Simulation summary

Crystal & System & Functional & Remark & Result \\
\hline
amorphous indium gallium zinc oxide with an atomic ratio of In:Ga:Zn = 2:3:1 & 11 O atoms (those within 4 Å of the defect) at an O vacancy (charge +2; the missing O was bonded to 3 In and 1 Ga; nearest metals In at 2.4 Å, In at 2.4 Å, In at 2.5 Å, Ga at 2.6 Å and Ga at 2.6 Å) & r2SCAN & not checked against measurements; a learned potential made the glass; includes a lasting rearrangement of the glass; without the cell's charged background, about 0.2 eV higher per unit of positive charge & mean initial-state O 1s binding-energy shift (relative to the same atoms without the defect) 0.18 eV \\
a-InGaO (In:Ga = 2:1) & 14 O atoms (those within 4 Å of the defect) at an O vacancy (charge 0; the missing O was bonded to 4 In; nearest metals In at 1.8 Å, In at 1.9 Å, In at 2.4 Å, In at 2.5 Å and Ga at 3.5 Å) & r2SCAN & not checked against measurements; a learned potential made the glass & mean initial-state O 1s binding-energy shift (relative to the same atoms without the defect) 0.05 eV \\
amorphous indium gallium zinc oxide with an atomic ratio of In:Ga:Zn = 1:4:1 & 102 O atoms, defect-free quenched configuration #4 & r2SCAN & not checked against measurements; a learned potential made the glass & mean initial-state O 1s binding-energy shift (of the 8 bonded to 1 In, 2 Ga and 1 Zn, relative to the mean of all) 0.24 eV; mean initial-state O 1s binding-energy shift (of the 4 bonded to 1 In, 1 Ga and 1 Zn, relative to the mean of all) -0.43 eV \\
amorphous HfO2 on an amorphous In3GaZn2O8 substrate & model's 8 O atoms bonded to two Hf and one Zn in the amorphous HfO2 in a stack & PBEsol on HSE06 geometries & atoms' shifts narrowly missed their lab check; one small model of the interface & mean initial-state O 1s binding-energy shift (relative to the mean line inside the amorphous HfO2) -0.08 eV; lowest initial-state O 1s binding-energy shift (relative to the mean line inside the amorphous HfO2) -0.61 eV; highest initial-state O 1s binding-energy shift (relative to the mean line inside the amorphous HfO2) 0.14 eV \\
a-InZnO (In:Zn = 2:1) & 13 O atoms (those within 4 Å of the defect) at an O vacancy holding one H (charge +1; as H on metal; the missing O was bonded to 3 In and 1 Zn; nearest metals Zn at 2.0 Å, In at 2.1 Å, In at 2.2 Å, In at 2.8 Å and In at 3.5 Å) & r2SCAN & not checked against measurements; a learned potential made the glass; without the cell's charged background, about 0.2 eV higher per unit of positive charge & mean initial-state O 1s binding-energy shift (relative to the same atoms without the defect) 0.12 eV \\
a-GaZnO (Ga:Zn = 5:1) & 11 O atoms (those within 4 Å of the defect) at interstitial H (charge -1; as H on metal; nearest metals Zn at 1.6 Å, Ga at 1.7 Å, Ga at 3.0 Å, Ga at 3.1 Å and Ga at 3.6 Å) & r2SCAN & not checked against measurements; a learned potential made the glass; usually not the lowest form at this charge; without the cell's charged background, about 0.2 eV higher per unit of positive charge & mean initial-state O 1s binding-energy shift (relative to the same atoms without the defect) -0.19 eV \\
amorphous In-Ga-Zn oxide (In:Ga:Zn = 2:1:1) & 12 O atoms (those within 4 Å of the defect) at an O vacancy (charge 0; the missing O was bonded to 1 In, 2 Ga and 1 Zn; nearest metals Ga at 1.6 Å, Ga at 1.6 Å, In at 2.2 Å, Zn at 2.4 Å and In at 3.7 Å) & r2SCAN & not checked against measurements; a learned potential made the glass & mean initial-state O 1s binding-energy shift (relative to the same atoms without the defect) 0.07 eV \\
a-InGaO (In:Ga = 3:1) & 16 O atoms (those within 4 Å of the defect) at an O vacancy holding one H (charge -1; as H on metal; the missing O was bonded to 4 In; nearest metals In at 1.7 Å, In at 2.3 Å, In at 2.4 Å, In at 2.7 Å and In at 3.2 Å) & r2SCAN & not checked against measurements; a learned potential made the glass; it may ionize in a larger cell; metals trap two of the electrons, and in HSE06 such forms are almost never as stable as charge +1; without the cell's charged background, about 0.2 eV higher per unit of positive charge & mean initial-state O 1s binding-energy shift (relative to the same atoms without the defect) -0.09 eV \\